Q: What does DFT (r2SCAN) give for KBa3Sn2TaO10 (I4mm)?
A: The Wulff shape elongation is 1, the surface area fraction of the dominant form on the equilibrium crystal shape is 59 % and the energy of formation for a particle 5 nanometres in size is -2.575 eV atom⁻¹.

Q: What does DFT (r2SCAN) give for Cs3Zn3As2P (Cmcm)?
A: The net magnetization is 0.00 μB per atom.

Task: estimate the DFT (r2SCAN) result for a C_i center in Ni4Ga3Ge (Im-3m).
Answer: binding energy of a single interstitial C atom -2.77 eV, relaxation volume of one C interstitial 12.5 Å^3 and change in total magnetization of the cell upon insertion of one C atom 0.00 Bohr magnetons

Task: estimate the r2SCAN+rVV10 result for Cs2HgSnSe4 (C2/c).
Answer: bulk modulus 22 GPa

Task: estimate the r2SCAN+rVV10 result for RbNa6Zn8InF24 (R3).
Answer: volumetric mass density 4.52 g/cm^3, energy above the convex hull of competing phases 21 meV atom⁻¹ and E_coh per atom 3.85 eV atom⁻¹

Q: What does DFT (r2SCAN) give for Sr3La5Al8O24 (Pm-3m)?
A: The volumetric mass density is 5.93 g/cm^3, the energy above the convex hull of competing phases is 34 meV atom⁻¹, the E_coh per atom is 6.38 eV atom⁻¹ and the density of states at the Fermi level is 0.42 per eV per atom.

Task: estimate the DFT (r2SCAN) result for BPH (Cm).
Answer: formation energy from the elements -0.29 eV atom⁻¹

Task: estimate the DFT (r2SCAN) result for PdAl16Ti7O40 (101) (Pmm2).
Answer: γ_surf 1.08 J m-2